| formula | space group | method | lowest photon energy with direct absorption coefficient α_dir ≥ 1 μm⁻¹ [eV] | computed absorption threshold measured from the band-gap energy [eV] | lowest photon energy with direct absorption coefficient α_dir ≥ 10 μm⁻¹ [eV] | α at 589 nm (direct transitions only) [per μm] | ideal solar cell efficiency η (thickness L = 0.5 μm, direct absorption) [%] |
|---|---|---|---|---|---|---|---|
| monoclinic C4H8N6 | P2_1/c | r²SCAN+rVV10 shifted to the HSE06 gap | 4.36 | 0.07 | 4.40 | 0.00 | 0.0 |